Computed values

At the PBEsol level, a single Ru adatom on Ru(0001) with 25% of the surface-layer atoms replaced by Ag (remark: the added element's arrangement is assumed) shows a distance to the nearest Ru atom (at the easiest hop's saddle) of 2.17 Å, a height above the clean surface's outermost atom (at the easiest hop's saddle) of 1.57 Å, a Bader charge (at the easiest hop's saddle) of 0.03 e and a magnitude of its Hirshfeld spin moment (at the easiest hop's saddle) of 0.74 μB.